Computed values

At the harmonic transition-state theory on rev-vdW-DF2 level, the reaction CoCp(CO)2* → Co(CO)2* + (Cp)* on Si-terminated CoSi2(111) precovered with 16.1 Si per nm² (1.49 nm² of surface per periodic cell) (remark: this method missed its lab check on clean surfaces' barriers; DFT didn't follow the whole path; may be too fast, as any rise to the separated fragments isn't counted) shows a log10 of the rate constant of the forward reaction in s⁻¹ at 200 °C of 9.3, a log10 of the rate constant of the forward reaction in s⁻¹ at 300 °C of 9.9, a log10 of the rate constant of the forward reaction in s⁻¹ at 400 °C of 10.3 and a log10 of the reactive uptake coefficient per gas-surface collision at T = 300 °C of -1.1.
According to r2SCAN+rVV10, the reaction La-O + NH3 → La-NH2 + H-O of one molecule with one La-O bond in a-La₂Si₂O₇ (at a representative 2.64 Å La–O bond, with the attacked La coordinated by 8 O, and the leaving O by 1 Si and 3 La at 94°, 98° and 113° to that bond) (remark: a learned potential made the glass; other bonds change too; the attacked bond doesn't fully break; a higher saddle may lie on the way) has a ZPE correction to the TS energy (relative to the gas-phase molecule and the empty glass) of 0.07 eV.
At the DD-r2SCAN level, the Sn_{Si}–B_{Si} pair in α-quartz silica (space group P3₂21) (lowest-energy configuration for each charge state) (remark: not checked against measurements) shows a V_rel (q = 0) of -0.9 Å3.
According to harmonic transition-state theory on rev-vdW-DF2, the reaction Ni(iPr-dad)2* → Ni(iPr-dad)* + iPr-dad* on Ni/Si-terminated NiSi(111) precovered with 3.9 I per nm² (1.54 nm² cell, iPr-dad: 1,4-diisopropyl-1,4-diazabutadiene) (remark: this method missed its lab check on clean surfaces' barriers; a lower path may have been missed; may be too fast, as any rise to the separated fragments isn't counted) has a log10 of the rate constant of the forward reaction in s⁻¹ at 200 °C of 3.3, a log10 of the rate constant of the forward reaction in s⁻¹ at 300 °C of 4.9 and a log10 of the rate constant of the forward reaction in s⁻¹ at 400 °C of 6.1.
At the HSE06 on r2SCAN+rVV10 geometries level, Be/Si co-doped rocksalt GaN with 16.7% Be and 16.7% Si on the cation sites (fully relaxed, single Ga₃₂Be₈Si₈N₄₈ SQS) (remark: not checked against measurements) shows a valence band edge relative to the wurtzite VBM, with levels aligned at the anions of -0.22 eV and a LUMO level relative to the wurtzite phase's LUMO, aligned at the anions of -1.01 eV.
According to CCSD(T)//ωB97X-D3(BJ), the gas-phase dissociative electron attachment e⁻ + CuCp(OH) → CuCp⁻ + OH (remark: not checked against measurements; a structure keeps a stray imaginary mode) has a 0 K thermochemical limit for the reaction of 2.09 eV.
According to r2SCAN on HSE06 geometries, Ga on C's site in C (space group Fd-3m) (charge +1, spin 1, about C3v symmetry, nucleus: C with 3 C at 1.49 to 1.51 Å and 1 Ga at 1.82 Å, with the most spin, mean of 3 alike) (remark: probably depends on the cell's size) has a local spin population from Voronoi analysis of 0.196 electrons.
At the ωB97X-D3(BJ) level, the bimolecular gas-phase abstraction step SiH₃ + IrCl(CO)₃ → SiH₃Cl + Ir(CO)₃ shows a ΔS_r(T = 298 K, P = 1 bar) of 8.4 J/(mol K) and a zero-point energy correction to the reaction enthalpy of 6.2 kJ mol⁻¹.
According to rev-vdW-DF2, Al(dmap)(CH3) adsorbed on Al-terminated Ni2Al3(10-11) (dmap: 1-dimethylamino-2-propoxide) has a sum of net atomic Bader charges over the adsorbate of -0.58 e, an adsorption-induced work function change at a coverage of one adsorbate per 1.21 nm² of -1.33 eV and a maximum harmonic vibrational wavenumber of the adsorbate of 3052 1/cm.
According to r2SCAN meta-GGA, platinum cobalt oxide (space group R3̄m) (delafossite structure, uniaxial tension along [101̄0], all other stress components relaxed) has a transverse strain perpendicular to the loading direction and to [1̄21̄0] at 15% tensile strain of -2.1 %, a transverse strain perpendicular to the loading direction and to [1̄21̄0] at 17.5% tensile strain of -2.4 %, a transverse strain perpendicular to the loading direction and to [1̄21̄0] at 20% tensile strain of -2.6 %, a transverse strain perpendicular to the loading direction and to [1̄21̄0] at 22.5% tensile strain of -2.9 % and a transverse strain perpendicular to the loading direction and to [1̄21̄0] at 25% tensile strain of -3.2 %.
According to PBE0-D3(BJ)//ωB97X-D3(BJ), the reactant complex of the gas-phase reaction Mo((CH3)3CN)2(N(CH3)2)2 + SiH3OH → Mo((CH3)3CNH)((CH3)3CN)(N(CH3)2)2(OSiH3) (singlet; second reactant: a molecular model of a lone silanol, in its smallest model; surface modeled: silica) (remark: not checked against measurements) has an enthalpy change from the free reactants at 298 K of -38.8 kJ mol⁻¹.
At the r2SCAN meta-GGA level, an extra Co atom in amorphous Na2Si2O5 (charge +3, mean over cells' lowest sites) (remark: a learned potential made the glass) shows an electrons lost by Co according to Bader charge analysis of 1.65 e and a total spin magnetic moment of 4 μB.
According to r2SCAN+rVV10 with PBEsol's Born charges and ε∞, K_Ca–V_O co-doped perovskite CaTiO₃ (2 K_Ca and 1 V_O in 8 formula units) (most favorable arrangement found, cell and ions relaxed, space group Pm, pseudo-cubic axes with a ≤ b ≤ c, monodomain fixed-strain response at 0 K) (remark: this method missed its lab check; the perovskite cell's tilts and polarity may come from its cation order; a very soft mode makes the permittivity uncertain along one axis; functionals disagree over twofold along one direction; the cell is polar, so this may be a frozen ferroelectric's response; r2SCAN+rVV10 overestimates undoped CaTiO3's permittivity) has an average static dielectric constant of 245, a static dielectric tensor component ε_aa of 500, a static relative permittivity along the b axis of 118 and a static permittivity ε_c of 114.
At the BEEF-vdW on rev-vdW-DF2 geometries level, an ordered monolayer of the phosphonic acid C8H19O3P (R-PO(OH)2 → RPO3H* + ½ H2, R = octyl) on pristine Al(111) (coverage 3.63 molecules nm⁻², 1 per surface cell) (remark: this kind of calculation missed its lab check; such changes were mostly too negative; a thicker slab binds a little more weakly) shows a work function shift ΔΦ on coating of -1.64 eV.
At the r2SCAN meta-GGA level, an O atom (bonded to 3 In; 3.02 Å from the defect) at an O vacancy (charge +2; the missing O was bonded to 1 In and 2 Zn; nearest metals In at 2.2 Å, Zn at 2.7 Å, Zn at 2.8 Å, Zn at 2.8 Å and Zn at 3.0 Å) in amorphous In-Ga-Zn oxide (In:Ga:Zn = 5:1:6) (remark: such values missed their lab check; a learned potential made the glass; includes a lasting rearrangement of the glass) shows a ¹⁷O quadrupolar coupling constant C_Q of 5.32 MHz and a η_Q of 0.54.
At the HSE06 hybrid DFT level, the v_{Ge}–As_{Ge} pair in diamond-cubic germanium (at the measured lattice, charge -2, spin 1/2, about Cs symmetry, nucleus: As with 3 Ge at 2.47 to 2.48 Å, part of the defect, 3.52 Å from the atom with the most spin) (remark: probably depends on the cell's size; sensitive to the k-mesh) shows a quadrupole coupling constant e²qQ/h of ⁷⁵As of -87.1 MHz, a quadrupolar asymmetry parameter η_Q of 0.17, a local spin population from Voronoi analysis of 0.006 electrons and a N_d↑ − N_d↓ in the atom's PAW sphere of 0.001 electrons.
At the r2SCAN meta-GGA level, Ti diffusion along the Σ5(310)[001] STGB in fcc Rh (remark: this method missed its lab check) shows an energy of the segregated solute minus that at its most stable site in bulk Rh of -0.17 eV.
According to ωB97X-D3(BJ), the homogeneous gas-phase protolytic reaction between Sn(CH₃O)(CH₃)₃ and CH₃OH producing Sn(CH₃O)₂(CH₃)₂ and CH₄ has a r_Sn–O (new bond in product 1) of 1.97 Å, a Mayer bond index for the Sn-O bond formed in the first product of 0.85, a Hirshfeld charge of Sn in the first product of 0.66 e, a H-C bond length in the second product (bond formed by the reaction) of 1.10 Å and a Mayer bond index for the H-C bond formed in the second product of 1.00.
At the r2SCAN molecular dynamics level, one impact of a neutral 25 eV H atom on TiN(100) surface without adsorbates (normal incidence, aimed 0.1 Å from the highest Ti atom, along a line passing 0.10 Å from Ti 0.2 Å below the top and 0.10 Å from N 2.2 Å below the top, slab at 0 K, depths measured down from the host's highest atom, negative above it) (remark: the pseudopotentials make the closest collision's repulsion too high; one trajectory, not a mean; leaves out the loss to the electrons, which may be larger) shows a potential energy gain after 0.1 fs of -0.68 eV, a potential energy gain after 1 fs of -1.41 eV, a potential energy gain after 1.9 fs of -1.50 eV, a potential energy gain after 2.8 fs of 7.56 eV, a potential energy gain after 3.5 fs of 24.36 eV and a potential energy gain after 4.5 fs of 2.05 eV.
At the G0W0@ωB97X-D3(BJ)//ωB97X-D3(BJ) level, gaseous Si(OMe)2 (name: dimethoxosilicon) shows an electron binding energy of occupied level 7, numbered downward from the highest with degenerate levels taken together of 15.8 eV, an electron binding energy of occupied level 8, numbered downward from the highest with degenerate levels taken together of 16.0 eV, an electron binding energy of occupied level 9, numbered downward from the highest with degenerate levels taken together of 16.5 eV and an electron binding energy of occupied level 10, numbered downward from the highest with degenerate levels taken together of 17.8 eV.
At the binary-encounter-Bethe (BEB) theory on G0W0 levels//ωB97X-D3(BJ) level, gaseous BCl(NEt2) (name: chloro(diethylamido)boron) (remark: this method missed its lab check) shows a maximum total electron-impact ionization cross section of 19.2 Å².
At the G0W0@ωB97X-D3(BJ)//ωB97X-D3(BJ) level, gaseous InMe2(OMe) (name: methoxodimethylindium) (remark: not checked against measurements) shows an electron binding energy of occupied level 8, numbered downward from the highest with degenerate levels taken together of 15.1 eV, an electron binding energy of occupied level 9, numbered downward from the highest with degenerate levels taken together of 20.9 eV, an electron binding energy of occupied level 10, numbered downward from the highest with degenerate levels taken together of 21.8 eV, an electron binding energy of occupied level 11, numbered downward from the highest with degenerate levels taken together of 24.2 eV and an electron binding energy of occupied level 12, numbered downward from the highest with degenerate levels taken together of 29.3 eV.
According to r2SCAN meta-GGA, an excess Sc atom dissolved in fluorosilicate glass (SiOF) at 7% F (in the 0 charge state, mean over the most stable site of each cell) (remark: this method missed its lab check; the glass is a bond-switching model) has a distance from Sc to its nearest neighbor of 1.89 Å.
According to r2SCAN on HSE06 geometries, the N_{O}–N_{O} pair in hafnium silicate (space group I4₁/amd) (charge +1, spin 1/2, about C1 symmetry, nucleus: Si with 3 O at 1.60 to 1.61 Å and 1 N at 1.78 Å, 1.78 Å from the atom with the most spin) (remark: a lower, rearranged state exists; the isotropic part lacks core polarization) has an isotropic HFCC of ²⁹Si of 23.3 MHz and an anisotropic ²⁹Si hyperfine constant b (A∥ = a + 2b) of -0.65 MHz.